Simulation summary

We ran transition-state theory on optB88-vdW//r2SCAN+rVV10 on trichloro(cyclopentadienyl)hafnium adsorbed on a full inhibitor layer of acetic acid (bound by AcOH + NH2* → C2H3O2* + NH3; 4.3 per nm²), less one molecule per cell, on amorphous Si3N4 with surface densities of 4.3 NH2 and 4.3 NH per nm² (1.16 nm² cell, gas at 10 Pa) (remark: not checked against measurements; one patch of a glass that a learned potential made; the slab has a lower form; with estimated vibrations) and found that its common logarithm of the fraction of sites occupied by the intact molecule at equilibrium at 250 °C, disregarding reactions is -1.1. We ran transition-state theory on HSE06-D3(BJ)//r2SCAN+rVV10 on MoO2Cl2 adsorbed on a full inhibitor layer of chlorotrimethylsilane (bound by SiMe3Cl + H* → SiC3H9* + HCl; 2.7 per nm²), less one molecule per cell, on amorphous Al2O3 with 7.2 OH per nm² (1.11 nm² cell, gas at 10 Pa) (remark: not checked against measurements; one patch of a glass that a learned potential made; the slab has a lower form; with estimated vibrations) and found that its common logarithm of the fraction of sites occupied by the intact molecule at equilibrium at 400 °C, disregarding reactions is -4.8. When MoCl5 adsorbed on a full inhibitor layer of (dimethylamino)trimethylsilane (bound by SiMe3(NMe2) + H* → SiC3H9* + C2H7N; 2.7 per nm²), less one molecule per cell, on a-WO3 with 4.1 OH/nm² (W native oxide model) (1.46 nm² cell, gas at 10 Pa) is calculated with transition-state theory on r2SCAN+rVV10 (remark: not checked against measurements; one patch of a glass that a learned potential made; with estimated vibrations), the common logarithm of the fraction of sites occupied by the intact molecule at equilibrium at 400 °C, disregarding reactions is -7.3. We ran transition-state theory on HSE06-D3(BJ)//r2SCAN+rVV10 on benzaldehyde adsorbed on model SiOCH: methylated a-SiO2, 2.8 Si-CH3 nm⁻², 1.4 OH nm⁻² (1.45 nm² cell, gas at 10 Pa) (remark: not checked against measurements; a lower, reacted state exists; one patch of a glass that a learned potential made; the slab may have a lower form) and found that its common logarithm of the fraction of sites occupied by the intact molecule at equilibrium at 250 °C, disregarding reactions is -5.5. We ran transition-state theory on r2SCAN+rVV10 on HfCl4 adsorbed on a full inhibitor layer of ethanol (bound by EtOH + OH* → C2H5O* + H2O; 5.6 per nm²) on Cu2O(100) with bridging OH at an areal density of 5.6/nm², standing in for copper's native oxide (1.43 nm² cell, gas at 10 Pa) (remark: not checked against measurements; with estimated vibrations) and found that its common logarithm of the fraction of sites occupied by the intact molecule at equilibrium at 250 °C, disregarding reactions is -10.0. We ran transition-state theory on optB88-vdW//r2SCAN+rVV10 on butanethiol adsorbed on bare (100) face of TiN (1.16 nm² cell, gas at 10 Pa) (remark: not checked against measurements) and found that its common logarithm of the fraction of sites occupied by the intact molecule at equilibrium at 250 °C, disregarding reactions is -3.8. When imidazole adsorbed on clean (110) surface of molybdenum (1.12 nm² cell, gas at 10 Pa) is calculated with transition-state theory on optB88-vdW//r2SCAN+rVV10 (remark: not checked against measurements), the common logarithm of the fraction of sites occupied by the intact molecule at equilibrium at 250 °C, disregarding reactions is 0.0. When bis(hexafluoroacetylacetonato)copper adsorbed on clean (111) surface of copper (1.48 nm² cell, gas at 10 Pa) is calculated with transition-state theory on optB88-vdW//r2SCAN+rVV10 (remark: not checked against measurements; a lower, reacted state exists; the adsorbed molecule has a nearly broken bond), the common logarithm of the fraction of sites occupied by the intact molecule at equilibrium at 250 °C, disregarding reactions is 0.0. When methoxo(methyl)bis(methylcyclopentadienyl)hafnium adsorbed on AlN(0001), with NH2 on three in four of the top Al atoms and NH3 on the rest (1.00 nm² cell, gas at 10 Pa) is calculated with transition-state theory on optB88-vdW//r2SCAN+rVV10 (remark: not checked against measurements; the polar slab has an unscreened field), the common logarithm of the fraction of sites occupied by the intact molecule at equilibrium at 250 °C, disregarding reactions is -5.0. When tetrakis(dimethylamido)hafnium adsorbed on a full inhibitor layer of 1,3-dimethylimidazol-2-ylidene (bound by IMe → C5H7N2* + ½ H2; 3.4 per nm²), less one molecule per cell, on clean (110) surface of tungsten (1.48 nm² cell, gas at 10 Pa) is calculated with transition-state theory on rev-vdW-DF2//r2SCAN+rVV10 (remark: not checked against measurements; with estimated vibrations), the common logarithm of the fraction of sites occupied by the intact molecule at equilibrium at 250 °C, disregarding reactions is -7.9. We ran transition-state theory on rev-vdW-DF2//r2SCAN+rVV10 on (cyclopentadienyl)tris(dimethylamido)hafnium adsorbed on a full inhibitor layer of benzenethiol (bound by PhSH → C6H5* + S* + ½ H2; 1.9 per nm²) on clean (0001) surface of ruthenium (1.57 nm² cell, gas at 10 Pa) (remark: not checked against measurements; with estimated vibrations) and found that its common logarithm of the fraction of sites occupied by the intact molecule at equilibrium at 250 °C, disregarding reactions is -8.4. When tricarbonyl(trimethylenemethane)ruthenium adsorbed on a full inhibitor layer of (dimethylamino)trimethylsilane (bound by SiMe3(NMe2) + H* → SiC3H9* + C2H7N; 2.5 per nm²) on a-HfO2 (6.7 OH/nm²) (1.19 nm² cell, gas at 10 Pa) is calculated with transition-state theory on r2SCAN+rVV10 (remark: not checked against measurements; one patch of a glass that a learned potential made; with estimated vibrations), the common logarithm of the fraction of sites occupied by the intact molecule at equilibrium at 250 °C, disregarding reactions is -7.5. When tetrakis(dimethylamido)zirconium adsorbed on a full inhibitor layer of bis(dimethylamino)dimethylsilane (bound by SiMe2(NMe2)2 + H* → SiC4H12N* + C2H7N; 2.3 per nm²) on m-ZrO2(-111) hydroxylated with 4.5 bridging OH nm⁻² (1.33 nm² cell, gas at 10 Pa) is calculated with transition-state theory on r2SCAN+rVV10 (remark: not checked against measurements; the reference layer relaxed to a lower form; with estimated vibrations), the common logarithm of the fraction of sites occupied by the intact molecule at equilibrium at 250 °C, disregarding reactions is -9.9. We ran transition-state theory on HSE06-D3(BJ)//r2SCAN+rVV10 on butanethiol adsorbed on H-terminated Si0.5Ge0.5(100)-(2×1) (one H per dimer atom) (1.22 nm² cell, gas at 10 Pa) (remark: not checked against measurements; one random arrangement of the alloy) and found that its common logarithm of the fraction of sites occupied by the intact molecule at equilibrium at 250 °C, disregarding reactions is -8.5. We ran transition-state theory on rev-vdW-DF2//r2SCAN+rVV10 on H2 adsorbed on Co(0001)-(1×1)-H with H in fcc sites (0.84 nm² cell, gas at 10 Pa) (remark: not checked against measurements) and found that its common logarithm of the fraction of sites occupied by the intact molecule at equilibrium at 250 °C, disregarding reactions is -6.5. We ran transition-state theory on r2SCAN+rVV10 on (cyclopentadienyl)tris(dimethylamido)hafnium adsorbed on a-TiO2 (4.1 OH/nm²) (1.46 nm² cell, gas at 10 Pa) (remark: not checked against measurements; one patch of a glass that a learned potential made; the adsorbed molecule has a nearly broken bond) and found that its common logarithm of the fraction of sites occupied by the intact molecule at equilibrium at 250 °C, disregarding reactions is -1.5. When bis(ethylcyclopentadienyl)ruthenium adsorbed on a full inhibitor layer of butanethiol (bound by BuSH + OH* → C4H9S* + H2O; 5.7 per nm²) on wurtzite CoO(0001) with 5.7 bridging OH per nm² (a model of cobalt's native oxide) (1.40 nm² cell, gas at 10 Pa) is calculated with transition-state theory on HSE06-D3(BJ)//r2SCAN+rVV10 (remark: not checked against measurements; with estimated vibrations), the common logarithm of the fraction of sites occupied by the intact molecule at equilibrium at 250 °C, disregarding reactions is -10.7.